SiO<sub>2</sub>(101) (α-cristobalite, single SiOH: 4.9 nm⁻²), C atom (in C6H16HfN2; bonded to 3 H and C; one of 2 alike) of the adsorbed product of the step O-H* + O-Hf(NEtMe)3* → (O)2Hf(NEtMe)2* + HNEtMe (earlier: Hf(NEtMe)4 binds at O-H and loses NEtMe as HNEtMe), surface concentration Γ = 0.61 nm⁻² by HSE06 ΔSCF on r2SCAN+rVV10 geometries (remark: its lab check passed, but had no case like this; the product may have lower forms) → C 1s core ionization energy (relative to the vacuum level of the surface with no adsorbate, calibrated using one experimental peak) 290.16 eV